DFT results

Calculations on the N(O)–B(Si) complex in hafnon (hafnium silicate) (charge +3, spin 1/2, about C1 symmetry, nucleus: Hf with 8 O at 2.06 to 2.59 Å, 3.37 Å from the atom with the most spin) with DD-PBE0 on HSE06 geometries (remark: the isotropic part lacks core polarization) yield an isotropic hyperfine coupling constant of ¹⁷⁷Hf of 11.6 MHz and a ¹⁷⁷Hf anisotropic hyperfine parameter b (A∥ = a + 2b) of 1.67 MHz.